Calculated properties

- PtSe2, sheet, +4.8% biaxial strain in its plane: r2SCAN energy relative to the unstrained structure 54.12 meV per atom, average in-plane stress σ_2D (+ tensile, − compressive) 4.252 N/m
- O6SnSr2Ti (I4/m, no. 87), ε_biax = -1% in the (100) plane: rigid-ion Morse (force field) (remark: doubtful) energy relative to the unstrained structure 2.654 meV per atom, average in-plane stress (tensile positive) -3.389 GPa
- MoS2, 2D slab, both in-plane lattice constants changed by -1.6%: GFN1-xTB (tight binding) energy relative to the unstrained structure 5.524 meV per atom, average in-plane stress σ_2D (+ tensile, − compressive) -1.841 N/m
- Ti2Zr2MoC5 (R3m), +1.5% biaxial strain in the (0001) plane: MACE-MPA-0 (machine-learned potential) energy relative to the unstrained structure 7.463 meV per atom, average in-plane stress (tensile positive) 6.902 GPa
- Br4Sn (P21/c, no. 14), sheared by +0.75% between the [010] and [001] axes: rev-vdW-DF2 energy relative to the unstrained structure 0.028 meV per atom, shear stress σ_s 0.034 GPa
- lambda-Fe2W, sheared by +2.4% between the [0001] and [1-100] axes: EAM (force field) energy relative to the unstrained structure 2.073 meV per atom, shear stress σ_s 2.167 GPa
- Th2S3-type O3Ti2, ε_biax = +3% in the (001) plane: SevenNet-0 (machine-learned potential) energy relative to the unstrained structure 14.65 meV per atom, average in-plane stress (tensile positive) 7.941 GPa
- PbZnSe2 (R-3m), -2.4% biaxial strain in the (0001) plane: revPBE+D3(BJ) energy relative to the unstrained structure 8.034 meV per atom, average in-plane stress (tensile positive) -2.422 GPa